Computed values

[HISS] P_C at a C dangling-bond site backed by three Si atoms near the SiO2/4H-SiC{0001} interface, distance from interface 2 1.0 Å, within 4H-SiC, (000-1) C-face in contact with SiO2 (remark: one site in one model; shallow levels aren't counted): equilibrium defect charge for any Fermi-level position in the band gap of 4H-SiC = 0.00 e